| crystal | space group | system | method | remark | result |
|---|---|---|---|---|---|
| trigonal Ca2LaSe3 | P-3m1, No. 164 | neutral interstitial Se, 24-atom cell | GGA-PBEsol | - | density of states within about 0.4 eV of the Fermi level 0.184 states/eV per atom |
| orthorhombic Y3CuO | Cmcm, No. 63 | (100) surface, 7.1 Å film | LDA | - | density of states within about 0.4 eV of the Fermi level 0.917 states/eV per atom |
| Nb4ZnC2P | P-6m2 | - | HSEsol | - | density of states within about 0.4 eV of the Fermi level 0.253 states/eV per atom |
| trigonal La2Pt6Zn | P-3m1, No. 164 | - | HSE | - | density of states within about 0.4 eV of the Fermi level 0.254 states/eV per atom |
| Ti2Ni | Fd-3m | Mn substituting for Ti (6-fold site), 1 in 16 | GGA-PBEsol | - | density of states within about 0.4 eV of the Fermi level 1.429 states/eV per atom; spin polarisation near the Fermi level -3.48 %; net spin moment of the cell 0.337 μB; largest spin moment on one atom 0.943 μB |
| rhombohedral ordered Sn0.1Si0.4Ge0.5 | R3m, No. 160 | neutral Li interstitial, 30-atom cell | HSE | doubtful | density of states within about 0.4 eV of the Fermi level 0.185 states/eV per atom |
| MAX-phase Mo2GaC | - | substitutional Ag impurity at the Mo site, 6.25% Ag | HSE | - | density of states within about 0.4 eV of the Fermi level 0.397 states/eV per atom |
| rhombohedral PdNi3GeSi3 | R3, No. 146 | - | HSE12s | doubtful: the average over energy may be far from the value at the Fermi level itself, and can even change the other way | density of states within about 0.4 eV of the Fermi level 0.271 states/eV per atom |
| hexagonal YNi3Si2 | P63/mmc, No. 194 | neutral Y vacancy, 36-atom cell | r²SCAN-L | - | density of states within about 0.4 eV of the Fermi level 0.578 states/eV per atom |
| Pt4Cu2Al9 | P3m1 | Hg substituting for Al (site 6 of 9), 1 in 27 | r²SCAN | - | density of states within about 0.4 eV of the Fermi level 0.187 states/eV per atom |
| tetragonal TiNb2Mo3 | P4/mmm, No. 123 | - | HSE | - | density of states within about 0.4 eV of the Fermi level 0.915 states/eV per atom |
| tetragonal MnPd6Bi | P4/mmm, No. 123 | - | HSE | - | density of states within about 0.4 eV of the Fermi level 0.419 states/eV per atom; spin polarisation near the Fermi level -8.57 %; largest spin moment on one atom 4.499 μB |